Within PET-OMat-S (machine-learned potential), O6 Sn1 Sr2 Ti1 [I4/m, no. 87] (remark: doubtful: the cell and its end members may not have kept one structure) is found to have an energy of mixing from SrTiO3 and SrSnO3 in the I4/mcm structure of 3.079 meV/atom.